SevenNet-l3i5+D3(BJ) (machine-learned potential) run on NaBiSn2O6 in P4/mmm, No. 123 finished: wavenumber of the lowest-lying optical phonon at the Brillouin zone centre (negative if imaginary) = -132.1 cm^-1
MACE-MPA-0 (machine-learned potential) run on Ru3Ni in Pmm2, No. 25 finished: wavenumber of the lowest-lying optical phonon at the Brillouin zone centre (negative if imaginary) = 110.4 cm^-1